Formula	Symmetry	Method	Remark	Frequency of the lowest Γ-point optical mode (negative values denote imaginary frequencies) [cm^-1]
Cu2 Fe1 In4	I4/mmm	DFT-r2SCAN	not the ground state	29.10
Al5 O3 P3	Pmm2	DFT-HSE06	-	93.34